DFT results

crystal & space group & case & theory & remark & calculated band gap [eV] & measured \\
\hline
Nb2ZrSe4Te2 & P-3m1 & - & DFT-r2SCAN & - & 0.0 & - \\
Mo3S2Te4 & P3m1 & at 4.5 GPa & rev-vdW-DF2 & - & 0.0 & - \\
In3P2As & I-4m2 & - & DFT-HSE06 & - & 1.0 & - \\
TiAl3Cu12 intermetallic & Fmm2 & +0.5% uniaxial strain along [100] & DFT-r2SCAN & - & 0.0 & - \\
MgCePd2P2 (magnesium cerium palladium phosphide) & P-3m1 & on the lattice of MgCeNi2P2 & DFT (LDA) & doubtful: the gap is so narrow that the bands may be crossed or inverted & 0.1 & - \\
ZrMoWO8 (zirconium molybdenum tungsten oxide) & Cm & at 12 GPa & DFT-HSE06 & - & 4.4 & - \\
Rb3CoH6 (rubidium cobalt hydride) & Fm-3m & +2.4% biaxial strain in the (111) plane, other dimensions held & MS2 & - & 3.0 & - \\
Mg3Lu4Al intermetallic & P4/mmm & +2.4% biaxial strain in the (001) plane & DFT-r2SCAN & - & 0.0 & - \\
Ru4LiGaGe2 (ruthenium lithium gallium germanide) & P4/mmm & - & DFT-PBEsol & - & 0.0 & - \\
SnNi4S4 (tin nickel sulfide) & I-42m & - & DFT (LDA) & - & 0.0 & - \\
15R-ZnS & - & +4.5% biaxial strain in the (0001) plane, other dimensions held & DFT (LDA) & - & 1.8 & unstrained ZnS (β (cubic)): band gap 3.6 eV (direct) \\
Pb5SnS3Te3 & P3m1 & +2.4% uniaxial strain along [0001], other dimensions held & B3LYP & - & 1.3 & - \\
chalcopyrite-type CuPN2 & - & +0.8% biaxial strain in the (100) plane & GLLB-SC & - & 3.8 & - \\
PtV2S6 (platinum vanadium sulfide) & C2/m & +1% uniaxial strain along [010] & PBEsol+DMFT & - & 0.0 & - \\
Zn4SeTe2S & Cm & +1.6% uniaxial strain along [001], other dimensions held & DFT-r2SCAN & - & 1.3 & - \\
vacancy-ordered double perovskite Rb2PtCl6 & - & - & DFT-r2SCAN & - & 2.1 & - \\
M'-type GdTaO4 & - & - & HSE12s & - & 6.0 & - \\
Cd4ZnSeTe4 & R3m & - & DFT-HSE06 & - & 1.3 & - \\
YScNb3C4 (yttrium scandium niobium carbide) & Cm & +2.4% biaxial strain in the (001) plane, other dimensions held & HISS & - & 0.0 & - \\
BaCaHf2O6 (barium calcium hafnium oxide) & Fm-3m & - & MS1 & - & 4.1 & - \\
In2Ga4Te3S3 & Cm & +2.25% shear strain between [010] and [001] & HSE06+D3(BJ) & - & 1.9 & - \\
Li8TiSnO8 (lithium titanium tin oxide) & Amm2 & - & DFT (LDA) & - & 3.5 & - \\
Mg2ZnAl intermetallic & Amm2 & - & HSEsol & - & 0.0 & - \\
CaTi2O4-type MgAl2O4 & - & +3.6% biaxial strain in the (001) plane & DFT-PBEsol & - & 4.3 & - \\
TiMo2S6 (titanium molybdenum sulfide) & Cm & +2% biaxial strain in the (100) plane & MS-PBEl & - & 0.0 & - \\
Mn5PtPdNi3 intermetallic & Amm2 & - & HSE12s & - & 0.0 & - \\
Mg2PbSnSe4 & Pmm2 & - & GAM & - & 0.9 & - \\
W3MoO12 & I4mm & at 12 GPa & B3LYP & - & 1.9 & - \\
TaSn2Se6 & C2/m & - & MVS & - & 0.0 & - \\
ZnHg3STe3 & Pmm2 & - & DFT-r2SCAN & - & 0.0 & - \\
SbNO & I2_12_12_1 & -4.5% uniaxial strain along [001] & r²SCANh & - & 2.4 & - \\
As2SSe2 & R-3m & - & r²SCAN+D3(BJ) & - & 0.6 & As2SSe2 (amorphous): optical gap 1.62 eV (298 K, glass; edge at 15% transmission, 0.178 cm thick (absorption about 8 cm-1), optical transmission) \\